Calculated properties

| compound | system | theory | remark | Zn 1s BE shift (initial state only) vs. mean Zn BE of the defect-free film [eV] | initial-state Zn 1s core-level binding energy shift relative to the same atom in the defect-free structure [eV] |
|---|---|---|---|---|---|
| low-density a-InGaZnO4 (ρ = 4.75 g/cm³) | Zn atom (bonded to 4 O; 2.61 Å from the defect) at interstitial H (charge +1; as a hydroxyl; nearest metals Zn at 2.5 Å, In at 2.6 Å, Ga at 2.6 Å, Zn at 2.6 Å and Zn at 2.8 Å) | r2SCAN | not checked against measurements; a learned potential made the glass; includes a lasting rearrangement of the glass; without the cell's charged background, about 0.2 eV higher per unit of positive charge; with the core hole its sign may differ | 0.32 | -0.18 |
| amorphous indium zinc oxide with an atomic In:Zn ratio of 1:3 | Zn atom (bonded to 4 O; 2.48 Å from the defect) at interstitial H (charge -1; as H on metal; nearest metals Zn at 1.7 Å, Zn at 1.8 Å, Zn at 2.5 Å, Zn at 2.6 Å and Zn at 3.0 Å) | r2SCAN | not checked against measurements; a learned potential made the glass; usually not the lowest form at this charge; includes a lasting rearrangement of the glass; without the cell's charged background, about 0.2 eV higher per unit of positive charge; with the core hole its sign may differ | 0.05 | 0.08 |